Compound, Symmetry, System, Functional, Ionization energy [eV]
O2Sr, C2/c, "(110) slab, top layer O, then Sr, from the bulk band edges", HSE06, 5.67
Na3GaS3, P21/c, "(001) surface, ending in S over Na, from the bulk band edges", r2SCAN, 5.35
double perovskite Ba2MgMoO6, -, "(100) slab, top layer MgMoO4, then O, from the bulk band edges", r2SCAN, 6.60
AlCs3Te3, P2_1/c, "(010) slab, top layer Cs, then Te, from the bulk band edges", HSE06, 4.37